{"compound": "a-InZnO (In:Zn = 1:3)", "system": "Zn atom (with a share of the trapped electrons; neighbours O at 1.94, 2.08 and 2.11 Å; nearest metal Zn at 2.45 Å; 2.38 Å from the defect) at interstitial H (charge -1; as a hydroxyl; nearest metals Zn at 2.4 Å, Zn at 2.4 Å, Zn at 2.7 Å, Zn at 2.8 Å and Zn at 2.9 Å)", "method": "LAK on r2SCAN geometries", "remark": "such values missed their lab check; a learned potential made the glass; it may ionize in a larger cell; metals trap two of the electrons, and in HSE06 such forms are almost never as stable as charge +1; includes a lasting rearrangement of the glass", "electric quadrupole interaction constant C_Q(⁶⁷Zn) [MHz]": -23.5, "EFG asymmetry parameter η": 0.71}
{"compound": "a-InZnO (In:Zn = 1:5)", "system": "Zn atom (bonded to 4 O; 2.54 Å from the defect) at an O vacancy holding two H (charge 0; as two H on metals; the missing O was bonded to 2 In and 2 Zn; nearest metals Zn at 1.9 Å, In at 2.2 Å, In at 2.5 Å, Zn at 2.7 Å and Zn at 3.6 Å)", "method": "LAK on r2SCAN geometries", "remark": "such values missed their lab check; a learned potential made the glass; the sign means little, as η is near 1", "electric quadrupole interaction constant C_Q(⁶⁷Zn) [MHz]": 21.0}
{"compound": "amorphous In-Ga-Zn-O (In:Ga:Zn = 1:2:1)", "system": "Zn atom (bonded to 4 O; 3.72 Å from the defect) at interstitial H (charge +1; as a hydroxyl; nearest metals In at 2.6 Å, Zn at 2.7 Å, In at 2.8 Å, Zn at 2.9 Å and In at 3.0 Å)", "method": "HSE06 on r2SCAN geometries", "remark": "such values missed their lab check; a learned potential made the glass", "electric quadrupole interaction constant C_Q(⁶⁷Zn) [MHz]": 21.2}
{"compound": "a-GaZnO (Ga:Zn = 1:5)", "system": "Zn atom (bonded to 4 O; 3.09 Å from the defect) at interstitial H (charge +1; as a hydroxyl; nearest metals Ga at 2.4 Å, Zn at 2.4 Å, Zn at 2.5 Å, Ga at 2.6 Å and Zn at 2.7 Å)", "method": "HSE06 on r2SCAN geometries", "remark": "such values missed their lab check; a learned potential made the glass", "electric quadrupole interaction constant C_Q(⁶⁷Zn) [MHz]": -30.2}
{"compound": "a-InGaZnO₄ model prepared by cooling at 3 K/ps", "system": "Zn atom (bonded to 4 O; 3.93 Å from the defect) at an O vacancy holding two H (charge 0; as two H on metals; the missing O was bonded to 2 In and 2 Zn; nearest metals In at 2.0 Å, Zn at 2.0 Å, Zn at 2.2 Å, In at 2.7 Å and Ga at 3.3 Å)", "method": "LAK on r2SCAN geometries", "remark": "such values missed their lab check; a learned potential made the glass", "electric quadrupole interaction constant C_Q(⁶⁷Zn) [MHz]": 17.4}
{"compound": "amorphous In-Zn oxide (In:Zn = 1:2)", "system": "Zn atom (bonded to 4 O; 3.93 Å from the defect) at interstitial H (charge -1; as H on metal; nearest metals Zn at 1.7 Å, In at 2.0 Å, Zn at 2.7 Å, In at 2.8 Å and Zn at 2.9 Å)", "method": "r2SCAN", "remark": "such values missed their lab check; a learned potential made the glass; usually not the lowest form at this charge; includes a lasting rearrangement of the glass", "electric quadrupole interaction constant C_Q(⁶⁷Zn) [MHz]": 19.4, "EFG asymmetry parameter η": 0.49}
{"compound": "a-GaZnO (Ga:Zn = 2:1)", "system": "Zn atom (bonded to 4 O; 3.18 Å from the defect) at interstitial H (charge -1; as H on metal; nearest metals Zn at 1.6 Å, Ga at 1.8 Å, Ga at 2.9 Å, Zn at 3.1 Å and Zn at 3.2 Å)", "method": "HSE06 on r2SCAN geometries", "remark": "such values missed their lab check; a learned potential made the glass; usually not the lowest form at this charge", "electric quadrupole interaction constant C_Q(⁶⁷Zn) [MHz]": -26.6}
{"compound": "amorphous In-Ga-Zn-O (In:Ga:Zn = 2:1:3)", "system": "Zn atom (neighbours O at 1.93, 1.93, 1.95 and 2.07 Å; nearest metal Zn at 2.71 Å; 2.78 Å from the defect) at interstitial H (charge +1; as a hydroxyl; nearest metals In at 2.7 Å, In at 2.8 Å, Zn at 2.8 Å, Zn at 2.8 Å and Ga at 3.1 Å)", "method": "HSE06 on r2SCAN geometries", "remark": "such values missed their lab check; a learned potential made the glass; includes a lasting rearrangement of the glass; the sign means little, as η is near 1", "electric quadrupole interaction constant C_Q(⁶⁷Zn) [MHz]": -11.5, "EFG asymmetry parameter η": 0.86}
{"compound": "a-GaZnO (Ga:Zn = 1:1)", "system": "Zn atom (bonded to 4 O; 2.41 Å from the defect) at interstitial H (charge -1; as a hydroxyl; nearest metals Zn at 2.4 Å, Zn at 2.4 Å, Zn at 2.5 Å, Zn at 2.6 Å and Ga at 2.7 Å)", "method": "r2SCAN", "remark": "such values missed their lab check; a learned potential made the glass; metals trap two of the electrons; includes a lasting rearrangement of the glass; the sign means little, as η is near 1", "electric quadrupole interaction constant C_Q(⁶⁷Zn) [MHz]": 15.5, "EFG asymmetry parameter η": 0.96}
{"compound": "amorphous In-Zn oxide (In:Zn = 1:1)", "system": "Zn atom (bonded to 3 O; to 4 O without the defect; 1.68 Å from the defect) at an O vacancy (charge 0; the missing O was bonded to 2 In and 2 Zn; nearest metals In at 1.4 Å, Zn at 1.7 Å, In at 2.6 Å, Zn at 2.7 Å and Zn at 3.0 Å)", "method": "HSE06 on r2SCAN geometries", "remark": "such values missed their lab check; a learned potential made the glass; it may ionize in a larger cell", "electric quadrupole interaction constant C_Q(⁶⁷Zn) [MHz]": 24.5}
{"compound": "amorphous In-Ga-Zn oxide (In:Ga:Zn = 1:3:2)", "system": "Zn atom (bonded to 4 O and 1 H; to 5 O without the defect; 1.93 Å from the defect) at an O vacancy holding two H (charge 0; as two H on metals; the missing O was bonded to 2 Ga and 2 Zn; nearest metals Zn at 1.9 Å, Ga at 2.0 Å, Ga at 2.1 Å, Zn at 2.4 Å and Zn at 3.4 Å)", "method": "HSE06 on r2SCAN geometries", "remark": "such values missed their lab check; a learned potential made the glass", "electric quadrupole interaction constant C_Q(⁶⁷Zn) [MHz]": -13.4}
{"compound": "amorphous Ga-Zn oxide (Ga:Zn = 1:2)", "system": "Zn atom (bonded to 4 O; 3.63 Å from the defect) at interstitial H (charge -1; as H on metal; nearest metals Ga at 1.6 Å, Ga at 2.4 Å, Zn at 3.0 Å, Zn at 3.2 Å and Zn at 3.3 Å)", "method": "r2SCAN", "remark": "such values missed their lab check; a learned potential made the glass; usually not the lowest form at this charge; includes a lasting rearrangement of the glass", "electric quadrupole interaction constant C_Q(⁶⁷Zn) [MHz]": 33.1, "EFG asymmetry parameter η": 0.34}
{"compound": "a-InZnO (In:Zn = 2:1)", "system": "Zn atom (bonded to 4 O; 2.37 Å from the defect) at interstitial H (charge -1; as H on metal; nearest metals Zn at 1.6 Å, Zn at 2.4 Å, In at 2.7 Å, In at 3.3 Å and In at 3.4 Å)", "method": "HSE06 on r2SCAN geometries", "remark": "such values missed their lab check; a learned potential made the glass; usually not the lowest form at this charge; the sign means little, as η is near 1", "electric quadrupole interaction constant C_Q(⁶⁷Zn) [MHz]": 38.3}
{"compound": "amorphous In-Ga-Zn-O (In:Ga:Zn = 2:3:1)", "system": "Zn atom (bonded to 5 O at 1.95 to 2.42 Å), defect-free, quenched sample 7", "method": "HSE06 on r2SCAN geometries", "remark": "such values missed their lab check; a learned potential made the glass", "electric quadrupole interaction constant C_Q(⁶⁷Zn) [MHz]": -21.6}
{"compound": "amorphous In-Ga-Zn-O (In:Ga:Zn = 1:3:6)", "system": "Zn atom (bonded to 4 O; 2.39 Å from the defect) at interstitial H (charge +1; as a hydroxyl; nearest metals Zn at 2.4 Å, Zn at 2.4 Å, Zn at 2.6 Å, Ga at 2.8 Å and Zn at 2.8 Å)", "method": "HSE06 on r2SCAN geometries", "remark": "such values missed their lab check; a learned potential made the glass; includes a lasting rearrangement of the glass", "electric quadrupole interaction constant C_Q(⁶⁷Zn) [MHz]": -29.5}
{"compound": "amorphous In-Ga-Zn oxide (In:Ga:Zn = 3:1:1)", "system": "Zn atom (bonded to 4 O; 2.98 Å from the defect) at an O vacancy with one H 3.6 Å away (charge -1; as H on metal; the missing O was bonded to 2 In and 1 Zn; the metals nearest to the vacant site are In at 1.6 Å, In at 2.1 Å, In at 2.2 Å, Zn at 2.6 Å and Zn at 3.1 Å)", "method": "LAK on r2SCAN geometries", "remark": "such values missed their lab check; a learned potential made the glass; it may ionize in a larger cell; metals trap two of the electrons, and in HSE06 such forms are almost never as stable as charge +1", "electric quadrupole interaction constant C_Q(⁶⁷Zn) [MHz]": 21.4}
{"compound": "amorphous In-Ga-Zn-O (In:Ga:Zn = 1:1:2)", "system": "Zn atom (neighbours O at 1.96, 2.00 and 2.01 Å; H at 1.60 Å; nearest metal Zn at 2.73 Å; 1.6 Å from the defect) at an O vacancy holding one H (charge -1; as H on metal; the missing O was bonded to 1 Ga and 2 Zn; nearest metals Zn at 1.6 Å, Ga at 1.7 Å, Zn at 2.1 Å, Zn at 3.2 Å and Ga at 3.3 Å)", "method": "r2SCAN", "remark": "such values missed their lab check; a learned potential made the glass; it may ionize in a larger cell; metals trap two of the electrons, and in HSE06 such forms are almost never as stable as charge +1", "electric quadrupole interaction constant C_Q(⁶⁷Zn) [MHz]": -19.3, "EFG asymmetry parameter η": 0.66}
{"compound": "a-InZnO (In:Zn = 5:1)", "system": "Zn atom (bonded to 4 O; 3.07 Å from the defect) at interstitial H (charge -1; as H on metal; nearest metals Zn at 1.7 Å, In at 2.2 Å, In at 2.4 Å, Zn at 3.1 Å and In at 3.1 Å)", "method": "HSE06 on r2SCAN geometries", "remark": "such values missed their lab check; a learned potential made the glass; usually not the lowest form at this charge; includes a lasting rearrangement of the glass", "electric quadrupole interaction constant C_Q(⁶⁷Zn) [MHz]": 28.2}
{"compound": "amorphous In-Ga-Zn oxide (In:Ga:Zn = 2:1:2)", "system": "Zn atom (bonded to 4 O; 3.48 Å from the defect) at an O vacancy (charge +2; the missing O was bonded to 2 In and 1 Zn; nearest metals In at 1.7 Å, In at 2.4 Å, Zn at 2.8 Å, Ga at 3.1 Å and Zn at 3.5 Å)", "method": "LAK on r2SCAN geometries", "remark": "such values missed their lab check; a learned potential made the glass", "electric quadrupole interaction constant C_Q(⁶⁷Zn) [MHz]": -14.3}
{"compound": "amorphous In-Ga-Zn oxide (In:Ga:Zn = 1:1:4)", "system": "Zn atom (bonded to 4 O; to 5 O without the defect; 2.56 Å from the defect) at an O vacancy (charge 0; the missing O was bonded to 1 In, 1 Ga and 2 Zn; nearest metals Ga at 1.6 Å, Zn at 1.7 Å, In at 2.1 Å, Zn at 2.6 Å and Ga at 3.3 Å)", "method": "LAK on r2SCAN geometries", "remark": "such values missed their lab check; a learned potential made the glass", "electric quadrupole interaction constant C_Q(⁶⁷Zn) [MHz]": 27.7}